DFT results

According to HSE06, a Sn substitutional on Hf (SnHf) in HfSiO4 (hafnium silicate) [#141] (charge state +1, total spin 1/2, approximate point group C1) has a net unpaired spin on all hafnium atoms combined of -0.02 electrons, a net unpaired spin on all oxygen atoms combined of 1.03 electrons, a net unpaired spin on all silicon atoms combined of -0.01 electrons and a net unpaired spin on all tin atoms combined of 0.00 electrons.